Calculated properties

We ran PBE+D3(BJ) on LiMo₃S₆ [P3̄m1, No. 164] (at 1.5 GPa) and found that its near-Fermi-level density of states (DOS, window half-width ≈ 0.2 eV) is 0.544 states/eV per atom.